First-principles data

crystal; space group; case; theory; computed electronic band gap [eV]; experiment
LiSr2CuH6; Fm-3m; -; HSE06 hybrid DFT; 1.56; -
HfOBr2; Imm2; -; r2SCAN meta-GGA; 2.80; -
RbTl3(TeO3)2; C2; -; G0W0 with spin-orbit coupling; 3.97; -
In2Ga4O9; C2/m; start: r²SCAN; GW (G0W0@r2SCAN); 4.21; -
CdSiP2; I-42d; -; G0W0 with spin-orbit coupling; 2.15; band gap 2.2 eV (chalcopyrite, 298 K)
ThP2O7; P2_12_12_1; -; r2SCAN meta-GGA; 5.95; -
KSnGeH; P3m1; -; HSE06 hybrid DFT; 1.00; -
NaSrP; P-62m; -; HSE06 hybrid DFT; 2.00; -
La3Po4; Cmmm; -; r2SCAN meta-GGA; 0.00; -
K2Pb2O3; R32; -; HSE06 hybrid DFT; 2.60; -
antiperovskite Mn3ZnN; -; -; r2SCAN meta-GGA; 0.00; -
LiAgF4; C2/m; -; HSE06 hybrid DFT; 2.91; -